Calculated properties

A gain peak (mostly the antisymmetric C-H stretch of CH3 bonded to C) in the infrared difference spectrum (after less before, reacting groups only, field normal to the surface, 20 cm-1 line width) of the step O-MoCl4* + AlEt3 → O-MoEtCl3* + AlEt2Cl (earlier: MoCl5 binds at O-H and loses Cl as HCl) on α-cristobalite SiO2(101) with 4.9 single silanols per nm² (1.6 nm² cell) was studied in r2SCAN+rVV10 (remark: not checked against measurements; the product may have lower forms), where its increase in infrared intensity per cell (equivalent single line of the same height) equals 2.0 km/mol. Within r2SCAN+rVV10, a gain peak (mostly the umbrella of CH3 bonded to Si) in the infrared difference spectrum (after less before, reacting groups only, field normal to the surface, 20 cm-1 line width) of the step SiH3CH3(g) → SiH3* + CH3* (at the two atoms of one dimer (bare Si and bare Ge)) on otherwise hydrogen-saturated 2×1 silicon (001) surface (slab model with a cell area of 2.4 nm²) (remark: not checked against measurements; the product may have lower forms) is found to have an increase in infrared intensity per cell (equivalent single line of the same height) of 6.8 km/mol.